First-principles data

Compound & Space group & Functional & Result \\
\hline
AgMn(SeO4)2 & C2/m & r2SCAN meta-GGA & separation of the two highest valence bands in the VBM spin channel 0.22 eV \\
MnSnF$_6$ & No. 225 & r2SCAN+U & separation of the two highest valence bands in the VBM spin channel 0.39 eV \\
NiSe2O5 & C2/c & r2SCAN+U+rVV10 & separation of the two highest valence bands in the VBM spin channel 0.01 eV \\
CeAsO$_3$ & No. 11 & r2SCAN+U & separation of the two highest valence bands in the VBM spin channel 0.00 eV; separation of the valence-band edges of the two spin channels 1.15 eV \\
EuFeP$_2$O$_7$ & No. 2 & r2SCAN+U & separation of the two highest valence bands in the VBM spin channel 0.00 eV \\
Cm$_2$ReO$_5$ & No. 87 & r2SCAN meta-GGA & separation of the two highest valence bands in the VBM spin channel 0.00 eV \\
Rb$_3$Li$_2$PuF$_9$ & No. 164 & r2SCAN meta-GGA & separation of the two highest valence bands in the VBM spin channel 0.21 eV; separation of the valence-band edges of the two spin channels 1.12 eV \\
CuSiF$_6$·4H$_2$O & No. 14 & r2SCAN+rVV10 & separation of the two highest valence bands in the VBM spin channel 0.00 eV; separation of the valence-band edges of the two spin channels 0.46 eV \\
NiZrTeO$_6$ & No. 163 & r2SCAN+U & separation of the two highest valence bands in the VBM spin channel 0.10 eV \\
ScMo2O6 & P21 & r2SCAN+U & separation of the two highest valence bands in the VBM spin channel 0.10 eV \\
Sr$_2$HoRuO$_6$ & No. 14 & r2SCAN meta-GGA & separation of the two highest valence bands in the VBM spin channel 0.15 eV \\
BaRu2O6 & Pbam & r2SCAN meta-GGA & separation of the two highest valence bands in the VBM spin channel 0.00 eV \\
K2Tl2MnCl6 & C2/m & r2SCAN+U+rVV10 & separation of the two highest valence bands in the VBM spin channel 0.20 eV \\
Rb$_2$HgMnBr$_6$ & No. 12 & r2SCAN+U+rVV10 & separation of the two highest valence bands in the VBM spin channel 0.47 eV \\
MnAl2I6Cl2 & C2/m & r2SCAN+U+rVV10 & separation of the two highest valence bands in the VBM spin channel 0.06 eV \\
Na2MnGeCl6 & R3 & r2SCAN+U & separation of the two highest valence bands in the VBM spin channel 0.19 eV \\